Q: What does r2SCAN ΔSCF on r2SCAN+rVV10 geometries give for a Cl atom (bonded to Al, and to Cu of the surface; Cl-Al 2.20 Å, Cl-surface Cu 2.60 Å) of intact adsorbed Al2Cl6 on clean Cu(111) surface (coverage 1.14 per nm²) (remark: not checked against measurements; partly dissociated, with a bond stretched by over 18%; at best metastable, as a reacted form is lower)?
A: The Cl 2p3/2 BE shift (after adding the work function of the surface without adsorbates, reference: Cl attached to Al in Al2Cl6 vapor) is -2.76 eV, the Cl 2p3/2 BE shift, initial-state part (adsorbate-free surface WF added, reference: Cl bonded to Al in gas-phase Al2Cl6) is -0.01 eV and the electronic relaxation part of the work-function-corrected chlorine 2p3/2 XPS shift vs. Cl attached to Al in Al2Cl6 vapour (Φ of the adsorbate-free surface added) is -2.75 eV.

Q: What does HSE06 on r2SCAN geometries give for a Ga atom (bonded to 4 O; 3.06 Å from the defect) at an O vacancy holding one H (charge -1; as H on metal; the missing O was bonded to 2 In, 1 Ga and 1 Zn; nearest metals In at 1.8 Å, In at 2.2 Å, Ga at 2.4 Å, Zn at 2.8 Å and Zn at 3.4 Å) in amorphous In-Ga-Zn-O (In:Ga:Zn = 2:1:3) (remark: such values missed their lab check; a learned potential made the glass; it may ionize in a larger cell; metals trap two of the electrons, and in HSE06 such forms are almost never as stable as charge +1; includes a lasting rearrangement of the glass)?
A: The gallium-71 quadrupolar coupling C_Q is -9.4 MHz.

Q: What does r²SCAN give for an O atom (bonded to 3 In and 1 Zn at 2.00 to 2.27 Å) in a-InZnO (In:Zn = 5:1) (defect-free, quenched sample 4) (remark: such values missed their lab check; a learned potential made the glass)?
A: The ¹⁷O QCC (C_Q) is 3.39 MHz and the EFG tensor asymmetry is 0.86.

Q: What does r²SCAN give for an O atom (bonded to 2 In and 1 Ga at 1.87 to 2.12 Å) in a-InGaO (In:Ga = 1:1) (defect-free, quenched sample 8) (remark: such values missed their lab check; a learned potential made the glass)?
A: The ¹⁷O QCC (C_Q) is 6.29 MHz and the EFG tensor asymmetry is 0.35.

Task: estimate the r2SCAN-D4/SMD//B3LYP-D4 result for Ge–Ge bond scission by HF2⁻ in water for the germanium model cluster Ge(OH)2F–GeH3 (3 further explicit waters, etchant at 1 mol/L, associative path) (remark: this method missed its lab check; B3LYP-D4 and ωB97M-V disagree, so the saddle may be misplaced; ωB97M-V's barriers for Ge and SiGe are far above those from measured etch rates).
Answer: overall free-energy barrier ΔG‡ (25 °C, largest climb from the reactants or any earlier minimum) 118.3 kJ mol⁻¹ and log10 of the Eyring rate constant per bond (s⁻¹) at 25 °C and 1 M etchant -7.9

Q: What does RPBE//rev-vdW-DF2 give for Ru(chd)(CO)3 adsorbed on Al-terminated RuAl(100) precovered with 6.2 CH3 per nm² (1.61 nm² cell, chd: 1,3-cyclohexadiene) (remark: the same calculation in rev-vdW-DF2 missed its lab check on clean surfaces)?
A: The adsorbate binding energy (negative = attractive) is 0.52 eV and the change in adsorbate binding energy from the clean surface (positive = weakened, negative = strengthened) is 0.24 eV.

Task: estimate the r2SCAN-D4/SMD//B3LYP-D4 result for Si–O bond scission in Si(OH)2F-OSi(OH)3, a molecular model of SiO2, via acidic hydrolysis with H3O⁺ in water (1 further explicit water, etchant at 1 mol/L, associative path) (remark: this method missed its lab check; the change with temperature is unreliable; with so few waters the barrier may be far off).
Answer: log10 of the Eyring rate constant per bond (s⁻¹) at 80 °C and 1 M etchant -1.8 and log10 of the Eyring rate constant per bond (s⁻¹) at 160 °C and 1 M etchant -0.8

Q: What does HSE06 give for a substitutional O impurity at the As site (O_As) in Ga7AlAs8 in No. 216 (an ordered alloy, on the 16e site with 1 Al + 3 Ga neighbours at a mean 2.45 Å) (remark: spin-orbit coupling matters here, and is left out; this method missed its lab check)?
A: The (+1/-1) charge transition level above the VBM is 0.96 eV and the (+1/-1) charge transition level below the CBM is 0.52 eV.

Q: What does RPBE//r2SCAN+rVV10 give for the reaction La(SCH3)* + F* + CH3SH(g) → La(SCH3)2* + HF(g) at a top La atom (originally bonded to 9 F) on LaF3(0001) (1.33 nm² cell) (remark: not checked against measurements)?
A: The reaction energy of the ligand's uptake is 1.06 eV.

Q: What does DD-r2SCAN give for a substitutional W impurity at the Hf site (W_Hf) in o-HfO2 in No. 29 (net spin 1 μB at charge +1 and 2 μB at charge 0)?
A: The (+1/0) charge transition level above the VBM is 3.69 eV and the (+1/0) charge transition level below the CBM is 3.18 eV.

Task: estimate the RPBE on r2SCAN+rVV10 geometries result for a shorted capacitor of polar (Pca21) ZrO2 (001) between W(110) electrodes (8 cation planes thick, bcc W strained to fit the film, abrupt single-domain model, polarization counted from cubic fluorite, with 1/2 O removed for each outermost cation at its top interface, polarized toward the top interface) (remark: not checked against measurements).
Answer: out-of-plane E-field in the film (negative if depolarizing) -0.9 MV/cm

Task: estimate the r2SCAN ΔSCF on HSE06 geometries result for a Zr atom (bonded to 6 O at 1.96 to 2.17 Å; 2.6 Å from the defect's centre; 0.2 Å into the amorphous SiO2 from the SiO2/Hf0.5Zr0.5O2 interface nearest the channel's lower face) at an O vacancy (charge 0; 0.8 Å into the amorphous SiO2 from the SiO2/Hf0.5Zr0.5O2 interface nearest the channel's lower face) in a stack of Hf0.5Zr0.5O2-on-SiO2 dielectric stack on the (001) surface of silicon (remark: atoms' shifts narrowly missed their lab check; one small model of the interface; atoms move off their sites; a final state kept from drawing electrons into an empty level; includes this model's interface dipole).
Answer: Zr 3d chemical shift from the average binding energy in the bulk-like region of the amorphous Hf0.5Zr0.5O2 in the absence of the defect 0.06 eV

Task: estimate the r2SCAN on r2SCAN+rVV10 geometries result for a C atom (in C5H7O2; bonded to 3 H and C; one of 2 alike) of reacted acetylacetone (enol) (split into C5H7O2 (on C) and H (on C)) on bare diamond(100), with symmetric dimers (2×1) (coverage 0.99 per nm²) (remark: other products may be lower).
Answer: net Bader charge of the carbon atom in the ground state 0.01 e, Q_Bader of C (final state, incl. core-hole charge) -1.14 e and Bader electrons gained by the adsorbate upon core-hole creation (overestimates the charge transfer) 0.31

Q: What does HSE06 give for near-interfacial oxygen vacancy in the HfSiO4/Si(001) system (0.8 Å into the amorphous HfSiO4 from interface 1, the upper (001) face of Si against HfSiO4, at a site bonded to 2 Si) (remark: one site in one model; this method missed its lab check)?
A: The 29Si isotropic hyperfine interaction at the main spin-bearing atom, charge state +1 is -399.3 MHz.

Task: estimate the harmonic transition-state theory on r2SCAN+rVV10//rev-vdW-DF2 result for the reaction (CH3)3CNH2* → (CH3)3CNH* + H* on Mo(110) precovered with 1.7 PhEt per nm² (1.75 nm² cell, PhEt: ethylbenzene) (remark: the same calculation in rev-vdW-DF2 missed its lab check on clean surfaces' barriers; the barrier may be too high, as the path starts above the reactants' lowest state; the layer rearranges into a higher form than its reference, and a lower one may exist; the search may have missed a lower arrangement of the layer; any barrier to entering the layer is left out; may be too fast, as any rise to the separated fragments isn't counted).
Answer: log10 of the reactive sticking probability at 300 °C, assuming no blocking by the layer -0.8

Q: What does binary-encounter-Bethe (BEB) theory on G0W0 levels//ωB97X-D3(BJ) give for gaseous Ge(NH2) (name: amidogermanium) (remark: not checked against measurements)?
A: The kiz (Maxwellian, Te = 2 eV) is 9.5e-16 m³/s, the kiz (Maxwellian, Te = 3 eV) is 4.5e-15 m³/s, the kiz (Maxwellian, Te = 5 eV) is 1.9e-14 m³/s and the kiz (Maxwellian, Te = 10 eV) is 6.9e-14 m³/s.

Task: estimate the r²SCAN result for the Σ7 (321)[-111] symmetric tilt grain boundary in fcc Al (pulled along its normal at 0 K with the lateral lattice held, 52-site bicrystal 4.9 Å across at its narrowest with boundaries 14 Å apart, 450 eV cutoff, strain counted from the clean bicrystal's length) (remark: not fully relaxed).
Answer: r_void (largest void, to the closest nucleus) at 24% applied strain 3.4 angstrom and largest lateral slip between neighbouring atoms at 24% strain 2.2 angstrom

Task: estimate the HSE06 result for the complex formed by a substitutional S dopant and a substitutional Au dopant (S_Si–Au_Si) in Si (net spin 1 μB at charge 0 and 0 μB at charge -1).
Answer: configuration coordinate displacement ΔQ for the 0/-1 transition 2.24 amu^½ Å and largest atom displacement on changing charge state, 0/-1 0.12 angstrom

Task: estimate the transition-state theory on r2SCAN+rVV10 result for the reaction Si-O + HCl → Si-Cl + H-O of one molecule with one Si-O bond in amorphous SiO2 (low density) (at one 1.62 Å bond picked as typical, with the attacked Si bonded to 4 O, and the leaving O to 2 Si at an angle of 129° to the bond) (remark: not checked against measurements; the glass is a bond-switching model; may be several orders of magnitude too high; no tunnelling or back reaction).
Answer: common logarithm of the rate constant in s⁻¹ at T = 25 °C, given a molecule neighboring the bond -20.8 and log₁₀ of the pseudo-first-order rate constant per bond in s⁻¹, in equilibrium with gas at 1 bar and 25 °C -23.1

Task: estimate the r2SCAN on HSE06 geometries result for the complex formed by interstitial C and a substitutional vanadium impurity at the Si site in 4H-SiC (4H polytype, charge +1, spin 1, on the quasi-cubic site of Si, about C3v symmetry, nucleus: Si with 4 C at 1.85 to 1.96 Å and 1 V at 2.58 Å, 2.58 Å from the atom with the most spin, mean of 3 alike) (remark: the ground state is unsure; the isotropic part lacks core polarization).
Answer: Si-29 contact hyperfine constant -9.94 MHz and anisotropic part b of the silicon-29 hyperfine interaction (where A∥ = a + 2b) -1.59 MHz

Q: What does PBE0-D3(BJ) on r2SCAN+rVV10 geometries give for the reaction Sn-O + HCl → Sn-Cl + H-O of one molecule with one Sn-O bond in amorphous phase of SnO2 (at one 2.05 Å bond picked for a low transition state, with the attacked Sn bonded to 5 O, and the leaving O to 3 Sn at angles of 106° and 126° to the bond) (remark: a learned potential made the glass; the molecule falls apart with no barrier; the attacked bond doesn't fully break)?
A: The calculated Eg(Γ) of the product cell is 3.08 eV.

Q: What does rev-vdW-DF2 give for (CH3)2NNH2 adsorbed on Ir(111) already carrying 2.9 CH2CHCH2 adsorbates per square nanometre (1.03 nm² cell)?
A: The q_Bader(ads) is 0.26 e, the Δφ on adsorption is -0.68 eV and the harmonic ν_max of the adsorbate is 3319 cm^-1.

Task: estimate the TASK on r2SCAN+rVV10 geometries result for 2H-MoSe2 (P63/mmc) with Tc on 4.17% of the Mo sites (6.7×10²⁰ cm⁻³) (bulk layered crystal, periodic array of neutral dopants, at the undoped r2SCAN+rVV10 lattice, site symmetry mm2, no spin-orbit coupling) (remark: not checked against measurements; another form is close in energy, and other methods may prefer it).
Answer: calculated band centre of the majority-spin Tc d impurity band in the band gap above the VBM 0.75 eV, calculated bottom of the majority-spin Tc d level in the gap, above the valence band edge 0.60 eV, calculated maximum energy of the majority-spin Tc d-derived gap states above the VBM 0.82 eV, filling of the majority-spin Tc d level in the gap 100 % and share on Tc of the majority-spin Tc d level in the gap 29 %

Q: What does HSE06 (relaxed in HSE06) give for an O vacancy in amorphous In-Mg-Zn oxide (In:Mg:Zn = 3:1:2) (Fermi level at the conduction band minimum, against ½O2) (remark: a learned potential made the glass; not checked against measurements; some of its traps are shallow in r2SCAN, and may ionise in a larger cell)?
A: The root-mean-square deviation of the formation energy from its site average, charge 0 is 0.41 eV.